DFT results

At the DFT-r2SCAN level, MgAl3C3 in P63/mmc shows a V/N of 11.5 Å3/atom. At the VASP (HSE06 on PBE+U geometries) level, the Ba–O defect in Ga₂₀In₁₆N₃₆ (thickness 250 nm, doping 1e17 cm⁻³) shows an energy of the defect level above the VB edge of 0.6584 eV, a log10 of the SRH recombination lifetime of -8.40 s and an open-circuit photovoltage of 1.29 V.